According to PET-OMat-S (machine-learned potential), CrTiWN<sub>3</sub> (P3m1) has a volume per atom of 10 Å^3/atom.
According to HSE06, YAuAgMg (F-43m) has a volume per atom of 21 Å^3/atom.